Simulation summary

Compound; Symmetry; Method; Theoretical lowest direct bandgap [eV]
Li3YMn2Zr2N6; Pc; HSE06; 1.40